crystal & symmetry & system & theory & remark & E_surf [J/m²] \\
\hline
MoAl4 & I4/m & (100) surface, 6.5 Å film & HISS & doubtful: it includes the strain energy of another functional's geometry & 2.08 \\